Simulation summary

With PBEsol, we obtain for polar orthorhombic (Pca21) Hf0.5Zr0.5O2 with S on 3.12% of the anion sites (at zero stress, single quasirandom Hf₁₆Zr₁₆O₆₂S₂ supercell without domain walls, tensor axes: 1 long axis, 3 along P (P = 0 in fluorite)) (remark: not checked against measurements) an elastic modulus C44 of 74 GPa, an elastic modulus C55 of 88 GPa and an elastic modulus C66 of 124 GPa.

With rev-vdW-DF2, we obtain for the cyclic adsorbate cyclo[CH₂CH₂CH₂CH₂CHCH] on a Ru(101̄5) slab (remark: this method missed its lab check on binding energies) a harmonic free energy of adsorption at 10 Pa and 200 °C of -0.67 eV, a harmonic free energy of adsorption at 10 Pa and 300 °C of -0.40 eV and a harmonic free energy of adsorption at 10 Pa and 400 °C of -0.15 eV.

With transition-state theory on HSE06-D3(BJ)//r2SCAN+rVV10, we obtain for the ligand transfer F* + SiCl3(CH3) → Cl* + SiFCl2(CH3), which hands Cl to a top Al atom (originally bonded to 2 O and 2 F) on a-Al₂O₃ with 7.2 F/nm² (1.11 nm^2 surface supercell) (remark: r2SCAN+rVV10 missed its lab check on barriers; one patch of a glass that a learned potential made; the barrier may be largely the molecule's release from another site; the surface is metastable, as it has a lower form) a lg(r/s⁻¹) per free surface site at 150 °C, starting from the gas at a pressure of 1 Torr of 0.1, a lg(r/s⁻¹) per free surface site at 250 °C, starting from the gas at a pressure of 1 Torr of 0.1, a lg(r/s⁻¹) per free surface site at 350 °C, starting from the gas at a pressure of 1 Torr of 0.1, a log10 k (k in s⁻¹) at 150 °C, starting from the adsorbed state of 2.8, a log10 k (k in s⁻¹) at 250 °C, starting from the adsorbed state of 4.4 and a log10 k (k in s⁻¹) at 350 °C, starting from the adsorbed state of 5.6.

Calculations on SiH2(NEt2)2 adsorbed on Si(111), with one H on each top Si atom (coverage 0.65 per nm², intact) with r2SCAN+rVV10 yield a surface deformation energy of 0.01 eV, a distortion energy of the adsorbate, E_dist,ads of 0.06 eV, an adsorbate-surface interaction energy E_int at the adsorbed geometry of -0.58 eV and a nonlocal dispersion contribution to the adsorption energy of -0.46 eV.